DFT results

Formula, Symmetry, System, Functional, Ionization potential [eV]
rhombohedral HfSn2S6, No. 148, "two-dimensional structure, number of layers: 1", HSE06@PBE, 7.44
ZnHgSSe, R3m, "(11-20) surface, 6.1 Å film", PW91, 5.69
Pb6SSe5, C2/m, "(010) surface, 19.7 Å film", HSE06@PBE, 4.84
tetragonal BaO2, I4/mmm, "(001) surface, 10.1 Å film", LAK, 4.70